Relaxed structures from a DFT study of Cr on Si's site at the 90° Shockley partial in Si (Fd-3m)

They can include metastable forms and reference structures, such as a clean host or a free molecule. Learned potentials proposed many of the starting structures, and made any amorphous part.

The defect in the dipole's cell (CrSi575, net moment 2 μB), relaxed in r2SCAN:
576
Lattice="18.8433 -18.9121 -0.0004 21.0148 18.9121 -0.0003 0 0 15.3992" pbc="T T T"
Si 23.084 -12.991 0.045
Si 18.672 -12.201 0.042
Si 25.256 -12.157 0.035
Si 11.939 -9.836 0.035
Si 14.176 -9.04 0.001
Si 9.705 -5.786 0.048
Si 30.727 5.834 0.033
Si 26.254 9.059 -0.001
Si 28.492 9.861 0.034
Si 15.169 12.17 0.037
Si 21.753 12.212 0.042
Si 17.342 13.001 0.045
Si 21.011 -16.151 0.107
Si 16.566 -15.348 0.097
Si 16.457 -12.988 0.051
Si 7.473 -6.652 0.054
Si 9.695 -3.37 0.069
Si 31.774 -2.877 0.133
Si 5.066 -2.747 0.112
Si 35.372 2.756 0.117
Si 8.648 2.898 0.128
Cr 30.696 3.347 0.117
Si 4.343 3.569 0.104
Si 32.959 6.678 0.053
Si 23.968 13 0.051
Si 17.244 15.353 0.104
Si 23.87 15.359 0.097
Si 19.42 16.162 0.108
Si 37.949 -0.393 0.201
Si 2.482 0.404 0.2
Si 4.739 -0.391 0.265
Si 35.692 0.4 0.272
Si 31.34 -0.596 0.55
Si 9.09 0.619 0.534
Si 29.059 -0.608 1.418
Si 11.36 0.629 1.422
Si 15.743 -0.395 1.686
Si 22.409 -0.386 1.749
Si 18.005 0.396 1.748
Si 24.671 0.403 1.686
Si 26.371 -5.923 1.839
Si 26.432 -3.584 1.798
Si 13.148 -3.472 1.822
Si 19.898 -3.54 1.823
Si 28.647 -2.892 1.781
Si 15.448 -2.74 1.815
Si 22.133 -2.736 1.811
Si 18.283 2.745 1.81
Si 24.96 2.75 1.816
Si 11.776 2.911 1.781
Si 27.263 3.483 1.813
Si 13.99 3.597 1.798
Si 20.519 3.552 1.821
Si 14.053 5.935 1.839
Si 15.297 -9.835 1.931
Si 21.948 -9.843 1.916
Si 28.52 -9.797 1.861
Si 17.528 -9.053 1.918
Si 24.144 -9.036 1.905
Si 30.738 -6.787 1.857
Si 17.56 -6.69 1.874
Si 24.165 -6.693 1.862
Si 13.085 -5.852 1.879
Si 19.792 -5.9 1.864
Si 20.63 5.911 1.863
Si 27.34 5.864 1.872
Si 16.259 6.705 1.862
Si 22.863 6.702 1.872
Si 9.686 6.799 1.857
Si 16.281 9.048 1.905
Si 22.897 9.065 1.917
Si 11.904 9.809 1.862
Si 25.129 9.849 1.929
Si 18.477 9.855 1.916
Si 17.702 -16.141 2.032
Si 19.898 -15.348 2.024
Si 13.095 -13.013 1.986
Si 19.788 -12.992 1.973
Si 15.322 -12.206 1.971
Si 21.985 -12.197 1.964
Si 10.814 -9.023 1.96
Si 10.827 -6.618 1.961
Si 32.917 -5.98 1.967
Si 6.317 -5.884 1.985
Si 32.858 -3.648 2.043
Si 6.244 -3.512 2.024
Si 34.995 -2.77 2.043
Si 8.465 -2.648 2.031
Si 5.44 2.769 2.039
Si 34.224 3.53 2.041
Si 7.568 3.661 2.041
Si 7.508 5.993 1.966
Si 29.598 6.638 1.953
Si 29.606 9.043 1.963
Si 18.441 12.209 1.964
Si 25.105 12.22 1.97
Si 20.639 13.003 1.974
Si 20.534 15.359 2.025
Si 22.731 16.153 2.031
Si 1.412 -0.399 2.119
Si 39.019 0.41 2.12
Si 32.043 2.612 2.083
Si 34.641 -0.428 2.223
Si 5.805 0.422 2.214
Si 8.086 -0.31 2.393
Si 32.368 0.289 2.427
Si 12.373 -0.303 3.417
Si 28.048 0.318 3.413
Si 25.753 -0.394 3.585
Si 14.667 0.407 3.586
Si 29.647 -3.748 3.731
Si 16.55 -3.538 3.747
Si 23.202 -3.528 3.739
Si 18.811 -2.75 3.743
Si 25.424 -2.738 3.714
Si 12.024 -2.645 3.739
Si 19.08 -0.399 3.679
Si 21.335 0.409 3.679
Si 28.401 2.659 3.728
Si 14.996 2.75 3.715
Si 21.603 2.76 3.743
Si 17.218 3.541 3.739
Si 23.863 3.549 3.747
Si 10.773 3.759 3.732
Si 18.64 -9.839 3.848
Si 25.226 -9.824 3.834
Si 20.855 -9.047 3.836
Si 27.422 -9.049 3.789
Si 14.198 -6.666 3.808
Si 20.885 -6.688 3.793
Si 27.425 -6.73 3.768
Si 29.643 -6.053 3.77
Si 16.452 -5.901 3.794
Si 23.1 -5.885 3.782
Si 17.323 5.897 3.782
Si 23.971 5.912 3.791
Si 10.78 6.064 3.77
Si 12.998 6.741 3.768
Si 19.538 6.701 3.792
Si 26.227 6.676 3.803
Si 13.002 9.061 3.789
Si 19.57 9.059 3.836
Si 26.255 9.058 3.849
Si 15.198 9.836 3.835
Si 21.785 9.852 3.847
Si 16.46 -12.985 3.902
Si 23.084 -12.991 3.895
Si 18.675 -12.199 3.892
Si 25.256 -12.158 3.885
Si 11.931 -9.847 3.884
Si 14.169 -9.047 3.851
Si 7.473 -6.651 3.905
Si 9.705 -5.786 3.899
Si 9.695 -3.37 3.919
Si 30.737 3.382 3.911
Si 30.721 5.797 3.889
Si 32.951 6.666 3.903
Si 28.492 9.864 3.886
Si 15.169 12.17 3.887
Si 21.753 12.212 3.892
Si 17.343 12.999 3.898
Si 23.968 12.999 3.901
Si 23.87 15.359 3.948
Si 21.01 -16.151 3.958
Si 16.578 -15.344 3.955
Si 31.776 -2.899 3.986
Si 5.066 -2.747 3.962
Si 35.388 2.759 3.978
Si 8.648 2.898 3.978
Si 4.343 3.569 3.954
Si 17.245 15.35 3.96
Si 19.421 16.161 3.959
Si 4.739 -0.391 4.115
Si 37.953 -0.394 4.054
Si 2.482 0.404 4.051
Si 35.698 0.401 4.123
Si 31.334 -0.626 4.401
Si 9.089 0.619 4.383
Si 29.059 -0.619 5.27
Si 11.359 0.629 5.272
Si 15.742 -0.395 5.536
Si 24.677 0.406 5.534
Si 26.431 -3.586 5.648
Si 28.645 -2.9 5.631
Si 22.414 -0.385 5.596
Si 18.004 0.396 5.598
Si 11.775 2.911 5.631
Si 13.989 3.597 5.647
Si 28.521 -9.797 5.711
Si 30.738 -6.787 5.707
Si 17.56 -6.69 5.723
Si 24.165 -6.692 5.712
Si 13.084 -5.853 5.729
Si 19.793 -5.899 5.713
Si 26.37 -5.924 5.689
Si 13.148 -3.472 5.672
Si 19.9 -3.54 5.672
Si 15.448 -2.74 5.665
Si 22.136 -2.734 5.66
Si 18.282 2.745 5.66
Si 24.974 2.752 5.661
Si 27.277 3.484 5.663
Si 20.518 3.552 5.672
Si 14.053 5.936 5.689
Si 20.63 5.911 5.712
Si 27.34 5.864 5.724
Si 16.258 6.705 5.711
Si 22.864 6.702 5.721
Si 9.687 6.799 5.707
Si 11.904 9.809 5.712
Si 13.093 -13.015 5.834
Si 19.789 -12.991 5.824
Si 15.32 -12.207 5.82
Si 21.986 -12.197 5.814
Si 15.295 -9.837 5.78
Si 21.948 -9.842 5.766
Si 17.527 -9.053 5.767
Si 10.814 -9.024 5.81
Si 24.144 -9.036 5.754
Si 10.827 -6.619 5.811
Si 32.918 -5.984 5.82
Si 6.317 -5.883 5.835
Si 7.508 5.993 5.816
Si 29.599 6.628 5.804
Si 16.28 9.049 5.755
Si 29.61 9.034 5.808
Si 22.897 9.065 5.766
Si 25.129 9.848 5.779
Si 18.477 9.854 5.767
Si 18.441 12.208 5.816
Si 25.106 12.219 5.82
Si 20.638 13.004 5.824
Si 17.706 -16.141 5.888
Si 19.901 -15.347 5.877
Si 32.859 -3.654 5.898
Si 6.244 -3.511 5.874
Si 34.986 -2.759 5.892
Si 8.465 -2.648 5.881
Si 31.961 2.659 5.886
Si 5.441 2.769 5.889
Si 34.184 3.525 5.874
Si 7.569 3.661 5.89
Si 20.534 15.359 5.876
Si 22.731 16.153 5.881
Si 1.413 -0.399 5.97
Si 39.021 0.41 5.973
Si 34.622 -0.412 6.068
Si 5.806 0.423 6.064
Si 8.086 -0.31 6.243
Si 32.34 0.323 6.251
Si 12.372 -0.304 7.266
Si 28.049 0.315 7.266
Si 25.753 -0.394 7.435
Si 14.666 0.407 7.436
Si 19.081 -0.399 7.528
Si 21.337 0.41 7.527
Si 27.423 -9.048 7.638
Si 20.885 -6.688 7.643
Si 27.426 -6.728 7.618
Si 29.645 -6.05 7.62
Si 16.452 -5.901 7.643
Si 23.099 -5.885 7.631
Si 29.65 -3.745 7.583
Si 16.551 -3.538 7.596
Si 23.202 -3.528 7.588
Si 18.812 -2.75 7.592
Si 25.425 -2.738 7.564
Si 12.024 -2.645 7.589
Si 14.994 2.75 7.564
Si 28.398 2.657 7.584
Si 21.607 2.761 7.59
Si 17.215 3.541 7.587
Si 23.87 3.549 7.591
Si 10.774 3.758 7.582
Si 17.323 5.898 7.631
Si 23.971 5.912 7.641
Si 10.78 6.063 7.62
Si 12.998 6.741 7.619
Si 19.537 6.701 7.642
Si 13.002 9.061 7.639
Si 23.085 -12.99 7.745
Si 18.673 -12.2 7.742
Si 25.257 -12.157 7.735
Si 11.93 -9.848 7.734
Si 18.639 -9.84 7.697
Si 25.227 -9.823 7.684
Si 14.169 -9.047 7.701
Si 20.854 -9.047 7.686
Si 14.198 -6.666 7.658
Si 9.705 -5.786 7.748
Si 30.718 5.799 7.745
Si 26.226 6.677 7.654
Si 19.57 9.059 7.686
Si 26.255 9.058 7.699
Si 15.199 9.835 7.686
Si 21.785 9.853 7.696
Si 28.494 9.859 7.731
Si 15.169 12.168 7.74
Si 21.753 12.213 7.742
Si 17.341 13.003 7.747
Si 21.014 -16.151 7.808
Si 16.557 -15.347 7.799
Si 16.457 -12.987 7.751
Si 7.474 -6.654 7.752
Si 9.695 -3.37 7.769
Si 31.776 -2.884 7.833
Si 5.066 -2.746 7.812
Si 35.359 2.759 7.816
Si 8.648 2.898 7.828
Si 30.727 3.383 7.773
Si 4.346 3.57 7.804
Si 32.95 6.665 7.753
Si 23.968 13 7.75
Si 17.24 15.356 7.807
Si 23.87 15.36 7.797
Si 19.417 16.163 7.808
Si 37.945 -0.392 7.902
Si 2.483 0.404 7.901
Si 4.739 -0.391 7.965
Si 35.686 0.403 7.97
Si 31.335 -0.605 8.242
Si 9.09 0.62 8.234
Si 29.062 -0.616 9.122
Si 11.36 0.629 9.122
Si 15.742 -0.395 9.385
Si 22.413 -0.385 9.445
Si 18.003 0.396 9.445
Si 24.675 0.406 9.384
Si 26.371 -5.923 9.538
Si 26.432 -3.585 9.498
Si 13.147 -3.472 9.521
Si 19.899 -3.54 9.521
Si 28.647 -2.898 9.482
Si 15.447 -2.74 9.514
Si 22.135 -2.734 9.509
Si 18.28 2.745 9.507
Si 24.97 2.752 9.511
Si 11.776 2.911 9.481
Si 27.272 3.483 9.517
Si 13.99 3.597 9.498
Si 20.514 3.552 9.515
Si 14.053 5.936 9.539
Si 15.295 -9.837 9.63
Si 21.948 -9.842 9.615
Si 28.521 -9.797 9.561
Si 17.527 -9.053 9.617
Si 24.144 -9.036 9.604
Si 30.738 -6.786 9.557
Si 17.559 -6.69 9.573
Si 24.165 -6.692 9.561
Si 13.084 -5.853 9.578
Si 19.792 -5.899 9.563
Si 20.629 5.911 9.561
Si 27.338 5.864 9.577
Si 16.258 6.704 9.562
Si 22.862 6.703 9.569
Si 9.687 6.799 9.557
Si 16.281 9.048 9.606
Si 22.897 9.066 9.615
Si 11.904 9.81 9.562
Si 25.128 9.85 9.627
Si 18.477 9.856 9.616
Si 17.702 -16.141 9.728
Si 19.898 -15.347 9.722
Si 13.092 -13.014 9.685
Si 19.789 -12.992 9.672
Si 15.319 -12.207 9.67
Si 21.986 -12.197 9.663
Si 10.814 -9.024 9.66
Si 10.827 -6.619 9.661
Si 32.916 -5.978 9.669
Si 6.317 -5.883 9.682
Si 32.855 -3.646 9.747
Si 6.244 -3.511 9.723
Si 34.984 -2.755 9.742
Si 8.465 -2.648 9.73
Si 31.957 2.662 9.739
Si 5.442 2.769 9.74
Si 34.18 3.526 9.728
Si 7.569 3.662 9.741
Si 7.509 5.993 9.666
Si 29.596 6.633 9.657
Si 29.608 9.038 9.658
Si 18.44 12.21 9.665
Si 25.105 12.22 9.669
Si 20.638 13.005 9.673
Si 20.533 15.36 9.724
Si 22.73 16.153 9.73
Si 1.41 -0.399 9.819
Si 39.017 0.411 9.819
Si 34.617 -0.408 9.92
Si 5.806 0.423 9.914
Si 8.086 -0.31 10.093
Si 32.335 0.325 10.105
Si 12.373 -0.303 11.116
Si 28.045 0.314 11.116
Si 25.75 -0.396 11.284
Si 14.667 0.406 11.286
Si 29.651 -3.744 11.433
Si 16.55 -3.538 11.445
Si 23.201 -3.529 11.438
Si 18.811 -2.75 11.441
Si 25.423 -2.739 11.414
Si 12.024 -2.645 11.439
Si 19.078 -0.399 11.376
Si 21.332 0.409 11.374
Si 14.997 2.75 11.414
Si 28.391 2.657 11.438
Si 21.595 2.76 11.435
Si 17.219 3.54 11.438
Si 23.85 3.552 11.43
Si 10.774 3.759 11.432
Si 18.64 -9.839 11.546
Si 25.227 -9.823 11.534
Si 20.855 -9.047 11.535
Si 27.424 -9.048 11.488
Si 14.198 -6.666 11.507
Si 20.885 -6.689 11.492
Si 27.426 -6.728 11.468
Si 29.646 -6.049 11.471
Si 16.452 -5.901 11.492
Si 23.099 -5.885 11.481
Si 17.323 5.897 11.481
Si 23.967 5.914 11.489
Si 10.78 6.064 11.47
Si 12.999 6.741 11.468
Si 19.538 6.7 11.491
Si 26.223 6.679 11.504
Si 13.002 9.062 11.489
Si 19.57 9.059 11.535
Si 26.253 9.06 11.547
Si 15.198 9.837 11.535
Si 21.785 9.853 11.546
Si 16.569 -15.344 11.644
Si 16.46 -12.986 11.6
Si 23.084 -12.99 11.594
Si 18.675 -12.199 11.591
Si 25.257 -12.157 11.585
Si 11.93 -9.847 11.584
Si 14.169 -9.046 11.55
Si 7.472 -6.649 11.601
Si 9.705 -5.786 11.597
Si 9.695 -3.37 11.618
Si 30.72 3.394 11.626
Si 30.716 5.806 11.596
Si 32.95 6.667 11.604
Si 28.49 9.866 11.578
Si 15.168 12.171 11.588
Si 21.753 12.213 11.591
Si 17.341 13.004 11.596
Si 23.968 13 11.6
Si 23.87 15.36 11.646
Si 21.011 -16.151 11.655
Si 31.775 -2.878 11.685
Si 5.066 -2.747 11.661
Si 2.482 0.404 11.749
Si 35.376 2.762 11.658
Si 8.648 2.898 11.678
Si 4.343 3.569 11.653
Si 17.24 15.357 11.657
Si 19.417 16.163 11.658
Si 4.739 -0.391 11.814
Si 37.946 -0.392 11.751
Si 35.689 0.406 11.819
Si 31.33 -0.598 12.101
Si 9.09 0.62 12.083
Si 29.051 -0.619 12.975
Si 11.36 0.629 12.972
Si 15.743 -0.395 13.235
Si 24.666 0.402 13.231
Si 26.428 -3.588 13.347
Si 28.643 -2.902 13.331
Si 22.406 -0.387 13.293
Si 18.005 0.396 13.296
Si 24.939 2.751 13.347
Si 11.776 2.911 13.331
Si 27.229 3.484 13.346
Si 13.99 3.597 13.348
Si 28.521 -9.796 13.411
Si 30.738 -6.785 13.408
Si 17.56 -6.689 13.422
Si 24.163 -6.694 13.411
Si 13.084 -5.852 13.428
Si 19.792 -5.9 13.412
Si 26.369 -5.926 13.388
Si 13.148 -3.472 13.371
Si 19.897 -3.541 13.37
Si 15.448 -2.74 13.364
Si 22.132 -2.736 13.358
Si 18.283 2.745 13.359
Si 20.518 3.552 13.37
Si 14.053 5.935 13.388
Si 20.629 5.911 13.412
Si 27.334 5.864 13.425
Si 16.259 6.705 13.411
Si 22.862 6.702 13.421
Si 9.686 6.8 13.407
Si 11.904 9.811 13.412
Si 13.097 -13.011 13.535
Si 19.788 -12.992 13.522
Si 15.323 -12.205 13.518
Si 21.985 -12.197 13.513
Si 15.297 -9.834 13.48
Si 21.947 -9.843 13.465
Si 17.528 -9.052 13.466
Si 10.813 -9.024 13.51
Si 24.143 -9.037 13.454
Si 10.826 -6.619 13.511
Si 32.916 -5.978 13.518
Si 6.317 -5.884 13.533
Si 7.508 5.993 13.516
Si 29.59 6.644 13.503
Si 16.281 9.049 13.455
Si 29.603 9.046 13.503
Si 22.897 9.065 13.465
Si 25.129 9.85 13.478
Si 18.477 9.854 13.465
Si 18.441 12.209 13.513
Si 25.105 12.22 13.519
Si 20.639 13.004 13.523
Si 17.702 -16.141 13.579
Si 19.898 -15.348 13.572
Si 32.855 -3.646 13.596
Si 6.244 -3.512 13.573
Si 34.985 -2.754 13.592
Si 8.465 -2.648 13.58
Si 31.994 2.677 13.569
Si 5.44 2.769 13.589
Si 34.207 3.53 13.571
Si 7.568 3.662 13.59
Si 20.534 15.36 13.573
Si 22.731 16.153 13.58
Si 1.411 -0.399 13.668
Si 39.018 0.411 13.668
Si 34.62 -0.405 13.769
Si 5.806 0.422 13.763
Si 8.086 -0.31 13.943
Si 32.341 0.341 13.957
Si 12.373 -0.304 14.966
Si 28.004 0.287 14.963
Si 25.724 -0.419 15.133
Si 14.667 0.406 15.136
Si 19.081 -0.398 15.228
Si 21.336 0.41 15.228
Si 27.423 -9.048 15.338
Si 20.881 -6.693 15.342
Si 27.425 -6.728 15.318
Si 29.644 -6.049 15.321
Si 16.455 -5.898 15.343
Si 23.094 -5.892 15.331
Si 29.65 -3.744 15.283
Si 16.552 -3.536 15.296
Si 23.191 -3.538 15.288
Si 25.41 -2.755 15.264
Si 18.813 -2.749 15.292
Si 12.024 -2.645 15.289
Si 28.303 2.621 15.25
Si 14.997 2.75 15.264
Si 21.604 2.761 15.292
Si 17.218 3.54 15.288
Si 23.865 3.551 15.293
Si 10.773 3.759 15.282
Si 17.323 5.897 15.331
Si 23.969 5.913 15.341
Si 10.78 6.064 15.32
Si 12.999 6.741 15.318
Si 19.538 6.701 15.342
Si 13.002 9.061 15.338
Si 18.638 -9.842 15.397
Si 25.226 -9.823 15.384
Si 20.852 -9.05 15.385
Si 14.201 -6.66 15.358
Si 26.223 6.679 15.354
Si 19.57 9.059 15.385
Si 15.198 9.836 15.384
Si 21.785 9.852 15.396
